| Compound | Symmetry | Theory | Result |
|---|---|---|---|
| LaRuCuGa2 intermetallic | No. 129 | r2SCAN meta-GGA | ⟨V_Bader⟩(La) 21.6 Å³; ⟨V_Bader⟩(Ru) 19.6 Å³; ⟨V_Bader⟩(Cu) 17.8 Å³; ⟨V_Bader⟩(Ga) 17.2 Å³ |
| Y2Pt4Ge3Sb | No. 115 | r2SCAN meta-GGA | ⟨V_Bader⟩(Y) 15.8 Å³; ⟨V_Bader⟩(Pt) 23.2 Å³; ⟨V_Bader⟩(Ge) 15.8 Å³; ⟨V_Bader⟩(Sb) 20.7 Å³ |
| Cu2TeBr | P4mm | r²SCAN+rVV10 | ⟨V_Bader⟩(Cu) 13.3 Å³; ⟨V_Bader⟩(Te) 34.2 Å³; ⟨V_Bader⟩(Br) 30.6 Å³ |
| La8GeTe4S3 | No. 166 | r²SCAN+rVV10 | ⟨V_Bader⟩(La) 24.0 Å³; ⟨V_Bader⟩(Ge) 35.3 Å³; ⟨V_Bader⟩(Te) 41.6 Å³; ⟨V_Bader⟩(S) 29.3 Å³ |
| Mn6FeIr intermetallic | No. 123 | r2SCAN meta-GGA | ⟨V_Bader⟩(Mn) 12.3 Å³; ⟨V_Bader⟩(Fe) 14.2 Å³; ⟨V_Bader⟩(Ir) 20.9 Å³ |
| Zr10CoBi6 intermetallic | No. 162 | r2SCAN meta-GGA | ⟨V_Bader⟩(Zr) 17.9 Å³; ⟨V_Bader⟩(Co) 21.7 Å³; ⟨V_Bader⟩(Bi) 31.6 Å³ |
| SrCaSn intermetallic | No. 194 | r2SCAN meta-GGA | ⟨V_Bader⟩(Sr) 23.0 Å³; ⟨V_Bader⟩(Ca) 17.1 Å³; ⟨V_Bader⟩(Sn) 60.0 Å³ |
| Y2PdGa12 intermetallic | No. 125 | r2SCAN meta-GGA | ⟨V_Bader⟩(Y) 17.0 Å³; ⟨V_Bader⟩(Pd) 19.4 Å³; ⟨V_Bader⟩(Ga) 18.7 Å³ |
| Hf2PN | P63/mmc | r2SCAN meta-GGA | ⟨V_Bader⟩(Hf) 12.3 Å³; ⟨V_Bader⟩(P) 20.9 Å³; ⟨V_Bader⟩(N) 12.7 Å³ |
| hexagonal K2SiF6 | No. 186 | r2SCAN meta-GGA | ⟨V_Bader⟩(K) 18.2 Å³; ⟨V_Bader⟩(Si) 2.3 Å³; ⟨V_Bader⟩(F) 14.2 Å³ |
| PtAg5 intermetallic | No. 8 | r2SCAN meta-GGA | ⟨V_Bader⟩(Pt) 19.1 Å³; ⟨V_Bader⟩(Ag) 16.4 Å³ |
| Y3In3USe8 | R-3m | r²SCAN+rVV10 | ⟨V_Bader⟩(Y) 15.3 Å³; ⟨V_Bader⟩(In) 29.7 Å³; ⟨V_Bader⟩(U) 20.6 Å³; ⟨V_Bader⟩(Se) 35.7 Å³ |